Calculated properties

| crystal | system | functional | remark | result |
|---|---|---|---|---|
| β-Si3N4(0001) surface with 6.0 NH2 and 6.0 NH groups per nm² | N atom (in a molecule with no bond to the surface; bonded to 2 C and Hf; one of 4 alike) of intact adsorbed Hf(NEt2)4, coverage 0.67 × 10¹⁴ cm⁻² | PBEsol ΔSCF on r2SCAN+rVV10 geometries | its lab check passed, but had no case like this | EB(N 1s) (adsorbate-free surface E_vac = 0, calibrated to one experimental line) 402.02 eV; N 1s relative binding energy (substrate line set to zero) 1.47 eV |
| bare AlN(10-10) | surface N atom (bonded to 3 Al, and to Hf of the adsorbate; 0.2 Å above the adsorbate-free surface's top heavy atom) beside reacted Hf(NEtMe)4 (split into C9H24HfN3 (on Al and N) and C3H8N (on Al)), coverage 0.59 per nm² | HSE06 ΔSCF on r2SCAN+rVV10 geometries | its lab check passed, but had no case like this; other products may be lower | EB(N 1s) (adsorbate-free surface E_vac = 0, calibrated to one experimental line) 401.24 eV; N 1s relative binding energy (substrate line set to zero) 0.12 eV |
| bare (100) face of TiN | N atom (bonded to 2 C and Sn; N-C 1.44 Å, N-Sn 2.02 Å) of intact adsorbed Sn(NMe2)4, coverage 0.86 × 10¹⁴ cm⁻² | RPBE ΔSCF on r2SCAN+rVV10 geometries | its lab check passed, but had no case like this; at best metastable, as a reacted form is lower; the hole is probably overscreened in this small cell; a charge-transfer final state, so the main line may lie higher | N 1s BE (vs. EF, one-point calibration to experiment) 399.41 eV; N 1s relative binding energy (substrate line set to zero) 2.20 eV |
| clean a-Al2O3 slab | N atom (bonded to H and 2 C, and to Al of the surface) of intact adsorbed HNMe2, coverage 0.90 × 10¹⁴ cm⁻² | r2SCAN ΔSCF on r2SCAN+rVV10 geometries | one small patch, and a learned potential made the glass | EB(N 1s) (adsorbate-free surface E_vac = 0, calibrated to one experimental line) 406.83 eV |
| bare, distorted (100) surface of cubic TaN | N atom (in C12H30N4W; bonded to 2 C and W) of reacted W(NtBu)2(NMe2)2 (split into C10H24N3W (on N and Ta) and C2H6N (on Ta)), coverage 0.65 × 10¹⁴ cm⁻² | PBEsol ΔSCF on r2SCAN+rVV10 geometries | its lab check passed, but had no case like this; the thin slab distorts; the surface is metastable, as it has a lower form; the slab is probably too thin, so it may be 0.4 eV off; other products may be lower; the hole is probably overscreened in this small cell | N 1s BE (vs. EF, one-point calibration to experiment) 398.94 eV; N 1s relative binding energy (substrate line set to zero) 0.30 eV |